Calculated properties

r²SCAN gives yttrium on the carbon site (Y_C) in 4H-SiC (Wyckoff 2a site, 4-fold coordinated by Si, mean neighbour distance 1.89 Å) a nearest-neighbour Y–C distance, charge state +5 of 2.50 angstrom, a distance of the Y atom from the lattice site, charge +5 of 1.01 angstrom, a nearest-neighbour Y–C distance, charge state +4 of 2.49 angstrom, a distance of the Y atom from the lattice site, charge +4 of 1.00 angstrom, a nearest-neighbour Y–Si distance, charge state +3 of 2.37 angstrom and a distance of the Y atom from the lattice site, charge +3 of 1.00 angstrom.